Simulation summary

Compound & Space group & Case & Functional & Remark & Surface energy [J/m²] \\
\hline
H2 I1 Na3 (0 1 0) & Immm & 9.4 Å thick layer & DFT (PBEsol) & - & 0.2 \\
Cu1 Rh4 (1 1 0) & I4/m & 8.4 Å thick layer & DFT (PBEsol) & - & 2.9 \\
Co2 Ni8 Pt1 (0 0 1) & C2/m & 5.4 Å thick layer & PET-OMat-S (machine-learned potential) & - & 2.6 \\
Pb6 S5 Te1 (0 1 0) & C2/m & 12.8 Å thick layer & AM05 & doubtful: it includes the strain energy of another functional's geometry & 0.4 \\
Ba1 Ge1 P1 Rh2 (1 0 0) & I4mm & 4.0 Å thick layer & HSE12s+SOC & doubtful: it includes the strain energy of another functional's geometry & 1.2 \\
Th1 Zn4 (1 0 0) & I4/mmm & 6.3 Å thick layer & hybrid DFT (HSE06) & doubtful: it includes the strain energy of another functional's geometry & 1.4 \\
Al5 Co2 Rh2 Ru1 (0 1 0) & Cm & 6.2 Å thick layer & DFT (PBEsol) & - & 2.4 \\
Sc2 Ti1 Zn3 (1 1 0) & P4/mmm & 13.7 Å thick layer & DFT (r2SCAN) & - & 1.6 \\
Co1 Cr1 Mn2 (1 1 0) & P4/mmm & 6.0 Å thick layer & DFT (PBEsol) & doubtful & 2.9 \\
NbMnIrAl & F-43m & (110) surface, 4.3 Å film & PET-OMat-S (machine-learned potential) & - & 2.0 \\
Pd8 Sb1 Te2 (1 0 0) & C2/m & 7.1 Å thick layer & DFT (PBEsol) & - & 0.7 \\
Mo1 Pd2 (0001) & R$\bar{3}$m & 13.4 Å thick layer & DFT (PBEsol) & - & 1.3 \\
Bi2 Hg1 (10$\bar{1}$0) & P$\bar{3}$m1 & 7.8 Å thick layer & HISS+SOC & doubtful: it includes the strain energy of another functional's geometry & 0.3 \\
IrGeSe & P21 & (001) surface, 14.2 Å film & HSE12s & doubtful: it includes the strain energy of another functional's geometry & 1.1 \\
Cu4 Pt1 Rh1 (1 1 0) & P4/mmm & 3.8 Å thick layer & PET-MAD-S 1.6 (machine-learned potential) & - & 2.0 \\
Al1 C1 O1 Y1 (11$\bar{2}$0) & P6$_{3}$mc & 5.1 Å thick layer & BEEF-vdW & doubtful: it includes the strain energy of another functional's geometry & 1.8 \\
Cu1 Mg2 Sc2 (1 1 0) & I4/mmm & 9.2 Å thick layer & hybrid DFT (HSE06) & doubtful: it includes the strain energy of another functional's geometry & 1.1 \\
Ba2 Mo1 O4 (0 0 1) & I4/mmm & 20.2 Å thick layer & CHGNet 0.3.0 (machine-learned potential) & - & 0.2 \\
WMo2O6 & P42/mnm & (001) surface, 4.0 Å film & DFT (r2SCAN) & - & 1.6 \\
AlB2-type MgB$_{2}$ (10$\bar{1}$1) & P6/mmm & 12.7 Å thick layer & DFT (r2SCAN) & - & 1.9 \\
In2 Zr1 (0 0 1) & I4$_{1}$/amd & 13.6 Å thick layer & DFT (r2SCAN) & - & 1.1 \\
Al2 As4 In3 Sb1 (0 1 0) & Imm2 & 8.5 Å thick layer & HSEsol+SOC & doubtful: it includes the strain energy of another functional's geometry & 0.7 \\
Ac1 F6 Ga1 (11$\bar{2}$0) & R$\bar{3}$m & 10.7 Å thick layer & GAM & doubtful: it includes the strain energy of another functional's geometry & 0.3 \\
cubic CaAuBi (1 1 0) & - & 19.4 Å thick layer & PET-OMAD-S (machine-learned potential) & - & 0.7 \\